DFT results

Ag3BiSe4 (space group C2/m, No. 12), (111) surface by r²SCAN+rVV10 => work function 4.8 eV
B20 nickel monosilicide, point defect S(i) by r2SCAN meta-GGA => volume that one added S atom takes up 53.9 Å³, change of the cell's net moment with one S atom added 0.00 μB
OsMo7Se16 (space group P1, No. 1) by r²SCAN+rVV10 => net magnetic moment 0.0 μB/atom
Ru3Te8 (space group R-3) by r2SCAN meta-GGA => volume 25 Å³/atom
Au2CdSn (space group Pm) by r2SCAN meta-GGA (remark: with spin-orbit coupling) => energy above competing phases 36 meV/atom
gallium germanium telluride (GaGeTe) (space group R-3m, No. 166) by HSE06 hybrid DFT => theoretical band gap 1.1 eV
LiTi2Ir3 (space group P4/mmm, No. 123) by r2SCAN meta-GGA (remark: the magnetic order is undecided) => net magnetic moment 0.0 μB/atom
Cd7ZnIn16Br32 (space group C2/m, No. 12) by HSEsol => net magnetic moment 0.0 μB/atom